Calculated properties

compound  system  method  remark  result
InP (indium monophosphide)  complex formed by selenium on the phosphorus site and cadmium on the indium site, q = 0  r2SCAN  such values missed their lab check, which had only other elements; one k-point can split like atoms by about 0.3 eV  initial-state P 2p binding-energy shift from the perfect crystal (mean over 3 atoms 3.2 Å from the defect's centre) -0.27 eV; initial-state In 3d binding-energy shift from the perfect crystal (mean over 3 atoms 3.4 Å from the defect's centre) 0.32 eV; initial-state In 3d binding-energy shift from the perfect crystal (mean over 5 atoms 4.4 Å from the defect's centre) -0.08 eV; initial-state In 3d binding-energy shift from the perfect crystal (mean over 3 atoms 5.2 Å from the defect's centre) -0.11 eV
GaP (gallium monophosphide)  complex formed by oxygen on the phosphorus site and oxygen on the phosphorus site, q = -2  r2SCAN  such values missed their lab check, which had only other elements; one k-point can split like atoms by about 0.3 eV  initial-state P 2p binding-energy shift from the perfect crystal (one atom 3.5 Å from the defect's centre) -0.78 eV; initial-state Ga 2p binding-energy shift from the perfect crystal (one atom 3.9 Å from the defect's centre, the 3rd highest in value of 3 sorts there) -0.68 eV; initial-state Ga 2p binding-energy shift from the perfect crystal (one atom 3.9 Å from the defect's centre, the 2nd highest in value of 3 sorts there) -0.46 eV; initial-state Ga 2p binding-energy shift from the perfect crystal (one atom 3.9 Å from the defect's centre, the highest in value of 3 sorts there) -0.03 eV; initial-state P 2p binding-energy shift from the perfect crystal (one atom 4.0 Å from the defect's centre) -0.66 eV; initial-state Ga 2p binding-energy shift from the perfect crystal (one atom 4.0 Å from the defect's centre) -0.76 eV